CoNiCa<sub>2</sub>Si<sub>4</sub>O<sub>12</sub> (space group C2, #5) was studied in r²SCAN+U, where its ρ<sub>calc</sub> equals 3.78 g/cc and its decomposition energy (negative if stable) equals 0 meV per atom.